Compound  Symmetry  Case  measured  Theory  Remark  Result
Mn2OSe  P-4m2, #115  -2% biaxial strain in the (001) plane  -  rVV10+U  -  net moment 0.00 μB per atom
NiLiP3O9  R3, #146  -  -  optB86b-vdW+U  -  calculated band gap 4.41 eV
InGaAlN3  Cm  +1.5% biaxial strain in the (001) plane  -  PET-OMat-S+D3(BJ) (machine-learned potential)  -  volume 12.7 Å³ per atom
alpha-Ta5Si3  -  +0.5% biaxial strain in the (001) plane  -  DFT (LDA)  -  strain normal to the (001) plane -0.386 %
W4BS  I-4m2  -  -  DFT-PBE  -  volume 14.4 Å³ per atom
FeLaSe3  Pm-3m, #221  -  -  DFT (LDA)  -  volume 20.8 Å³ per atom
Al3ScO6  R-3, #148  -  -  rigid-ion Morse (force field)  -  bulk modulus 253 GPa
Al5Cu5Ru2  R3, #146  +1% biaxial strain in the (0001) plane  -  DFT-PBE  -  lattice constant a 4.732 Å; lattice constant c 25.57 Å; density 6.578 g/cm³; mean distance to the nearest neighbour 2.539 Å; shortest distance from Ru to its first shell of neighbours 2.505 Å; longest distance from Ru to its first shell of neighbours 2.774 Å
Pd5CoFe6  P4/mmm, #123  -  -  EAM (force field)  -  elastic constant C44 85.72 GPa
tetragonal CuSrO2  -  -  -  DFT-PBEsol  -  density of states within about 0.2 eV of the Fermi level 0.179 states/eV per atom; mean Fermi velocity 6.729 10⁵ m/s; shear modulus (Hill average) 69.99 GPa; Young's modulus (Hill average) 176.4 GPa; elastic constant C11 264.0 GPa; elastic constant C12 131.5 GPa
Re2Se3S  -  sheet, -0.75% biaxial strain in its plane  -  DFT-PBE  doubtful  ionization potential 5.19 eV
SrTiO3  Amm2  -  SrTiO3 (Pm-3m): smallest direct gap = 3.74 eV (photoelectrolysis quantum efficiency)  GW (G₀W₀@PBEsol)  -  calculated smallest direct gap 4.112 eV